Simulation summary

Task: estimate the DFT-PBEsol result for Pt diffusion along the symmetric tilt grain boundary of hcp Ru with boundary plane (10-11) and tilt axis [1-210] (remark: the same calculation in r2SCAN missed its lab check).
Answer: segregation energy relative to the most stable site in bulk Ru (negative = favourable) -0.06 eV